When the (100) surface of La2Sc2Sb2P (space group I4/mmm) (9.6 Å film) is calculated with PBEsol, the average DOS within approximately ±0.2 eV of the Fermi level is 1.194 states/eV per atom.

When rhombohedral PdMnTe$_{2}$ (space group R3m) is calculated with r2SCAN+rVV10, the average DOS within approximately ±0.2 eV of the Fermi level is 0.441 states/eV per atom, the average v$_{F}$ is 4.927 10⁵ m/s, the spin polarization near E$_{F}$ is 24.32 % and the maximum local spin moment is 4.102 Bohr magnetons.

When the (100) face of orthorhombic TaBa$_{2}$As$_{3}$ (space group Cmcm) (6.4 Å thick film) is calculated with PBEsol (remark: doubtful), the average DOS within approximately ±0.2 eV of the Fermi level is 0.365 states/eV per atom.

When the (10-10) surface of PdPtSb2 (space group P-3m1) (7.1 Å film) is calculated with r2SCAN, the average DOS within approximately ±0.2 eV of the Fermi level is 0.661 states/eV per atom.

We ran LDA on the (11-20) surface of CaYS2 (space group P63/mmc) (5.8 Å film) and found that its average DOS within approximately ±0.2 eV of the Fermi level is 0.624 states/eV per atom.

When a (10-10) film of PbZnYb (approximately 8 Å thick, with Cd on the outermost Zn sites) is calculated with HSE12 (remark: doubtful), the average DOS within approximately ±0.2 eV of the Fermi level is 0.453 states/eV per atom.

When a sheet of monoclinic SnW$_{2}$TaS$_{8}$ (space group Cm) (1L) is calculated with HSE06+D3(BJ), the average DOS within approximately ±0.2 eV of the Fermi level is 0.263 states/eV per atom.

We ran r2SCAN-L on the (10-10) face of hexagonal CuAu$_{5}$ (space group P-62m) (17.0 Å thick film) and found that its average DOS within approximately ±0.2 eV of the Fermi level is 0.284 states/eV per atom.